DFT results

Q: What does r²SCAN on HSE06 geometries give for substitutional mercury in Ge (germanium) (at the measured lattice, charge 0, spin 1, about C3v symmetry, nucleus: Ge with 3 Ge at 2.42 to 2.44 Å and 1 Hg at 2.57 Å, 2.57 Å from the atom with the most spin, mean of 3 alike) (remark: the ground state is unsure; probably depends on the cell's size; sensitive to the k-mesh; the isotropic part lacks core polarization)?
A: The isotropic ⁷³Ge hyperfine constant is -10.9 MHz and the b(⁷³Ge) (hyperfine tensor with A∥ = a + 2b) is -4.56 MHz.